DFT results

- K3YbP2O8 [C2/m]: r²SCAN energy of formation -2.73 eV per atom
- Zn4MgY2 [C2/m]: r²SCAN energy of formation -0.36 eV per atom
- Mn4LiN4 [I4/m]: r²SCAN energy of formation -0.51 eV per atom
- IrSr4 [I41/amd]: r²SCAN energy of formation -0.17 eV per atom
- InPtRhZr [F-43m]: r²SCAN energy of formation -0.84 eV per atom
- Al17Au3La5 [I4mm]: r²SCAN energy of formation -0.59 eV per atom
- Hf3CPN [P-3m1]: r²SCAN energy of formation -1.41 eV per atom
- AgMgBaAs2 [I-4m2]: r²SCAN energy of formation -0.80 eV per atom
- PdRh2Si2 [P4/mbm]: r²SCAN energy of formation -0.74 eV per atom
- AgFr2AsI6 [Fm-3m]: r2SCAN+rVV10 energy of formation -0.86 eV per atom
- Sc6BiSe5 [C2/m]: r²SCAN energy of formation -1.62 eV per atom
- TiK2Sb2S6 [C2/m]: r2SCAN+rVV10 energy of formation -1.02 eV per atom
- NiPd4Ag2 [Cmmm]: r²SCAN energy of formation -0.01 eV per atom
- C11H21NO7 [P21]: r2SCAN+rVV10 energy of formation -0.48 eV per atom
- CaAcAlS4 [P21/m]: r²SCAN energy of formation -2.05 eV per atom
- W2BiErO9 [Pnma]: r²SCAN energy of formation -2.52 eV per atom
- Cu3Pt13 [Amm2]: r²SCAN energy of formation -0.08 eV per atom
- IrCoMn2Ti2Si2 [P-4m2]: r²SCAN energy of formation -0.63 eV per atom
- RbMnI2Br [I4cm]: r2SCAN+U+rVV10 energy of formation -1.27 eV per atom
- Rh2NiTi3 [P4/mmm]: r²SCAN energy of formation -0.64 eV per atom
- Ga4MnZnS8 [C2]: r²SCAN energy of formation -0.90 eV per atom
- ScLiGeSe3 [P21/m]: r2SCAN+rVV10 energy of formation -1.28 eV per atom
- FeTa4Ge3 [I4/mcm]: r²SCAN energy of formation -0.31 eV per atom
- Ta2Ni4O9 [P-3c1]: r2SCAN+U energy of formation -2.15 eV per atom
- KPF6 [R-3]: r²SCAN energy of formation -3.02 eV per atom [experiment: KPF6 (phase not stated): formation enthalpy -2350.6 kJ/mol]
- Tl2NaAsF6 [Fm-3m]: r²SCAN energy of formation -2.22 eV per atom
- IrRb3O6 [P4/mnc]: r²SCAN energy of formation -1.08 eV per atom
- NpBaCs2O5 [Immm]: r2SCAN+U energy of formation -2.69 eV per atom
- C15H13ClO4 [P-1]: r2SCAN+rVV10 energy of formation -0.27 eV per atom
- NaSb5O8 [P-1]: r²SCAN energy of formation -1.49 eV per atom
- Cs6Po2O [P-3m1]: r2SCAN+rVV10 energy of formation -1.21 eV per atom
- RbFr2H3 [I4/mmm]: r2SCAN+rVV10 energy of formation -0.23 eV per atom